Simulation summary

[scalar-relativistic ωB97M-V] isolated system of one neutral sulfur atom and one neutral xenon atom, head-on impact, CM-frame energies, lowest electronic state obtained (remark: not checked against measurements): closest-approach distance at 1000 eV = 0.586 Å, closest-approach distance at 3000 eV = 0.3927 Å
[scalar-relativistic PBE0] isolated system of one neutral titanium atom and one neutral xenon atom, head-on impact, CM-frame energies, lowest electronic state obtained (remark: not checked against measurements): closest-approach distance at 1000 eV = 0.615 Å, closest-approach distance at 3000 eV = 0.4302 Å
[scalar-relativistic Hartree-Fock] an isolated pair of neutral Nb and W atoms, lowest electronic state found, head-on collision, by centre-of-mass energy (remark: not checked against measurements; lacks spin-orbit coupling, which matters here): closest-approach distance at 3 eV = 1.917 Å, closest-approach distance at 10 eV = 1.632 Å, closest-approach distance at 30 eV = 1.403 Å, closest-approach distance at 100 eV = 1.160 Å
[scalar-relativistic LDA] isolated system of one neutral chromium atom and one neutral rubidium atom, head-on impact, CM-frame energies, lowest electronic state obtained (remark: not checked against measurements): closest-approach distance at 1000 eV = 0.569 Å, closest-approach distance at 3000 eV = 0.3925 Å